{"formula": "the gas-phase reaction LaCp2(NMe2) → LaCp2 + NMe2", "xc": "PBE0-D3(BJ)", "remark": "not checked against measurements", "entropy change of the reaction at 298 K and 1 bar [J/(mol K)]": 194}
{"formula": "Cl at the Σ3 (112)[1-10] symmetric tilt grain boundary of bcc W", "case": "solute coverage of one atom per 0.74 nm²", "xc": "DFT-r2SCAN", "remark": "this method missed its lab check", "E_seg at the most favorable segregation site, relative to a substitutional site in bulk W (negative if bound) [eV]": -0.87}